Mg4RhAg in P4/mmm, at 1.5 GPa
functional: HISS+SOC
density of states N(E) averaged over approximately E_F ± 0.2 eV: 0.214 states/eV per atom

NbRh2Al3 in P4/mmm
functional: DFT-HSE06
density of states N(E) averaged over approximately E_F ± 0.2 eV: 0.285 states/eV per atom